First-principles data

Task: estimate the HSE06 result for alpha-Zn2V2O7.
Answer: energy of formation -2.1 eV per atom

Task: estimate the r2SCAN result for FeNi2S4 (space group #12) (on the lattice of FeV2S4) (remark: doubtful).
Answer: longitudinal speed of sound in a polycrystal 5.399 km/s, transverse speed of sound in a polycrystal 2.955 km/s and elastic Debye temperature 393.0 K

Q: What does r2SCAN give for Nb5CN4 (space group #166) (at 10 GPa)?
A: The density of states within about 0.2 eV of the Fermi level is 0.392 states/eV per atom.

Task: estimate the HSE06+D3(BJ) result for C4H5F2NO2 (space group P21/c) (at 4.5 GPa).
Answer: mean electron mass 3.14 electron masses

Task: estimate the PET-OMat-S (machine-learned potential) result for Mn2FeAs (space group F-43m).
Answer: longitudinal speed of sound in a polycrystal 5.756 km/s, transverse speed of sound in a polycrystal 2.924 km/s and elastic Debye temperature 430.0 K

Q: What does LDA give for Ir4Al5 (space group #2)?
A: The density of states within about 0.2 eV of the Fermi level is 0.225 states/eV per atom.

Q: What does r2SCAN give for Fe6PtNi (space group P4/mmm) (P4/mmm order with 33% unlike pairs) (remark: doubtful: it relaxed to a cell whose proportions differ from the given one's by over 8%)?
A: The net moment is 2.3 μB per atom.

Task: estimate the HSE06 result for Ti4TaCrB4 (space group #156) (remark: doubtful).
Answer: energy of formation -0.2 eV per atom

Task: estimate the EAM (force field) result for Ni2AgAl5 (space group #3).
Answer: shear modulus (Hill average) 39.02 GPa, Young's modulus (Hill average) 104.6 GPa, Poisson's ratio (Hill average) 0.341, longitudinal speed of sound in a polycrystal 5.781 km/s, transverse speed of sound in a polycrystal 2.842 km/s and elastic Debye temperature 381.2 K

Task: estimate the evGW@r2SCAN result for Ga3AlN3P (space group #160).
Answer: computed band gap 1.2 eV

Q: What does r2SCAN give for monoclinic Nb6C5?
A: The density of states within about 0.4 eV of the Fermi level is 0.344 states/eV per atom, the shear modulus (Hill average) is 169.7 GPa, the Young's modulus (Hill average) is 414.6 GPa, the Poisson's ratio (Hill average) is 0.222, the longitudinal speed of sound in a polycrystal is 7.886 km/s and the transverse speed of sound in a polycrystal is 4.717 km/s.

Q: What does PET-OMat-S (machine-learned potential) give for SnReS4 (space group Pmma)?
A: The bulk modulus is 39 GPa.

Q: What does r2SCAN give for NbAsP (space group #13)?
A: The lattice constant a is 7.693 Å, the lattice constant b is 6.720 Å, the lattice constant c is 9.117 Å, the density is 6.427 g/cm³, the mean distance to the nearest neighbour is 2.523 Å and the β of the conventional cell is 119.3 °.

Task: estimate the PBEsol result for Na2CuSbS4 (space group #38) (-1.5% biaxial strain in the (001) plane) (remark: doubtful).
Answer: density of states within about 0.2 eV of the Fermi level 0.646 states/eV per atom and energy relative to the unstrained cell 1.301 meV/atom

Task: estimate the LDA result for TaPtCu2 (space group Pmmn).
Answer: density of states within about 0.2 eV of the Fermi level 0.446 states/eV per atom

Task: estimate the SevenNet-0 (machine-learned potential) result for Ag3In4 (space group #12).
Answer: energy of formation 0.0 eV per atom

Q: What does LAK give for ordered Sn0.5Ge0.5Pb2 (space group #164)?
A: The density of states within about 0.4 eV of the Fermi level is 0.242 states/eV per atom.

Q: What does HSE06 give for SrCa5Te6 (space group #12) (remark: doubtful)?
A: The mean electron mass is 0.34 electron masses.

Q: What does PET-OMat-S (machine-learned potential) give for ZrNbAg12Sb2 (space group #139) (on the lattice of ZrNbPd12Sb2)?
A: The shear modulus (Hill average) is 42.11 GPa, the Young's modulus (Hill average) is 118.0 GPa, the elastic constant C11 is 220.1 GPa, the elastic constant C12 is 188.8 GPa, the elastic constant C13 is 183.7 GPa and the elastic constant C33 is 232.9 GPa.

Q: What does PBEsol give for MoCr3Al2C2 (space group #156)?
A: The volume is 11 Å³ per atom.

Q: What does PBEsol give for Mn4GaAl3 (space group Pmmm) (spins ferromagnetic)?
A: The computed band gap is 0.0 eV.

Q: What does PBEsol give for BeMg3SeTe3 (space group #38)?
A: The hole mass (harmonic mean over directions) is 0.388 m_e, the shear modulus (Hill average) is 15.74 GPa, the Young's modulus (Hill average) is 42.16 GPa, the Poisson's ratio (Hill average) is 0.339 and the longitudinal speed of sound in a polycrystal is 4.046 km/s.

Q: What does PBEsol give for Co3Pt2 (space group #164) (-1.5% biaxial strain in the (0001) plane)?
A: The volume is 12 Å³ per atom.

Q: What does r2SCAN+D4 give for MgZnSiAl2 (space group #107) (+1% uniaxial strain along [110])?
A: The volume is 17 Å³ per atom.